Simulation summary

AlTiO3 [P3m1], fixed AlYO3 cell
functional: LDA
net magnetic moment μ: 0.18 Bohr magnetons per atom

corundum-type V2O3 [R-3c], spins alternating (10-10) planes
functional: PBE
net magnetic moment μ: 0.00 Bohr magnetons per atom

SrLa2Fe2O7 [I4mm]
functional: PBE+U
net magnetic moment μ: 0.00 Bohr magnetons per atom

Mn3Al [I4/mmm], +1% biaxial strain parallel to (001)
functional: optB86b-vdW
net magnetic moment μ: 0.32 Bohr magnetons per atom

Co3Cu3Cd2N2 [P-4m2], +1.6% biaxial strain parallel to (001)
functional: HSE03
net magnetic moment μ: 0.47 Bohr magnetons per atom

Ba2FeSnO6 [Fm-3m]
functional: PBE
net magnetic moment μ: 0.40 Bohr magnetons per atom

FeGe2 [Fmmm], +2% biaxial strain in the (110) plane
functional: PBEsol
net magnetic moment μ: 0.00 Bohr magnetons per atom

VSe [Cmcm], external pressure of 8 GPa
functional: PBEsol
net magnetic moment μ: 0.00 Bohr magnetons per atom

CrMn2GaN [P4/mmm], -3% biaxial strain parallel to (001)
functional: rVV10
net magnetic moment μ: 0.39 Bohr magnetons per atom

CuNiO4, freestanding sheet, ε_biax = +3% in plane
functional: PBE+U
net magnetic moment μ: 0.19 Bohr magnetons per atom

CrNbN2 [P-6m2]
functional: r2SCAN
remark: not the ground state
net magnetic moment μ: 0.40 Bohr magnetons per atom

SrPbRu2O6 [I-42m]
functional: r2SCAN+rVV10
net magnetic moment μ: 0.40 Bohr magnetons per atom

Ca2OsO4 [Cmce]
functional: r2SCAN
net magnetic moment μ: 0.29 Bohr magnetons per atom

La2ScFeO6 [R-3], at 10 GPa
functional: PBEsol
net magnetic moment μ: 0.10 Bohr magnetons per atom

Ba2MnHgS4 [P4/mmm], FM state
functional: PBE
net magnetic moment μ: 0.53 Bohr magnetons per atom

CrF3 [R-3c]
functional: r2SCAN
net magnetic moment μ: 0.75 Bohr magnetons per atom

Pr3CdC [Pm-3m]
functional: PBE+U
net magnetic moment μ: 1.39 Bohr magnetons per atom

TiTa2 [Fd-3m], fixed HfTa2 cell
functional: WC
net magnetic moment μ: 0.35 Bohr magnetons per atom

CrPdOSe [Pm], +1.6% uniaxial strain along [001], other dimensions held
functional: WC
net magnetic moment μ: 0.00 Bohr magnetons per atom

MnFeCo3Pd3 [Pmmm], +3% [100]/[001] shear strain
functional: PW91
net magnetic moment μ: 1.41 Bohr magnetons per atom

WVS4 [P-6m2]
functional: PBE
net magnetic moment μ: 0.13 Bohr magnetons per atom

CoO [P42/mmc]
functional: PBEsol
net magnetic moment μ: 0.25 Bohr magnetons per atom

Fe2CoPd [P4/mmm]
functional: revTPSS
net magnetic moment μ: 1.94 Bohr magnetons per atom

Sr2NiTeO6 [I4/m]
functional: PBEsol
net magnetic moment μ: 0.20 Bohr magnetons per atom

CrSb3Fe2O9 [C2/m]
functional: PBE+U
net magnetic moment μ: 0.00 Bohr magnetons per atom

Sr2MnCoO6 [Fm-3m]
functional: PBE
net magnetic moment μ: 0.58 Bohr magnetons per atom

MnFePd3Ni3 [P4mm]
functional: r2SCAN+rVV10
net magnetic moment μ: 1.26 Bohr magnetons per atom

Pb2ZrRuO6 [Fm-3m], at 8 GPa
functional: PBEsol
net magnetic moment μ: 0.20 Bohr magnetons per atom

CrZnTe2 [R-3m]
functional: HSE06
remark: not the ground state
net magnetic moment μ: 0.98 Bohr magnetons per atom

MnAu [Pm-3m], fixed MnHg cell
functional: PBE
net magnetic moment μ: 0.00 Bohr magnetons per atom

CoPd3Ni2 [C2/m], uniaxial strain ∥ [001]: -4.5%, transverse dimensions constant
functional: LDA
net magnetic moment μ: 0.67 Bohr magnetons per atom

Pb2RuNbO6 [P4/mmm], external pressure of 1.5 GPa
functional: PBEsol
net magnetic moment μ: 0.04 Bohr magnetons per atom